La2InO (Cmcm, No. 63), (010) face by r2SCAN => E_vac − EF 2.53 eV